Simulation summary

* Pd8Cu2Bi (No. 12): r²SCAN resistivity times mean free path along worst axis 17.3 ×10⁻¹⁶ Ω m²
* Ta4Nb2W5 (P-1): r²SCAN mean Bader charge (Ta) 0.35 e, mean Bader charge (Nb) 0.51 e, mean Bader charge (W) -0.48 e
* MgTi2Pt2CuZn2 (No. 115): r²SCAN mean Bader charge (Mg) 1.55 e, mean Bader charge (Ti) 1.40 e, mean Bader charge (Pt) -2.07 e, mean Bader charge (Cu) -0.26 e, mean Bader charge (Zn) 0.02 e
* Na5CuO2S (No. 123): r²SCAN mean Bader basin volume (Na) 9.8 Å³, mean Bader basin volume (Cu) 32.2 Å³, mean Bader basin volume (O) 18.8 Å³, mean Bader basin volume (S) 43.9 Å³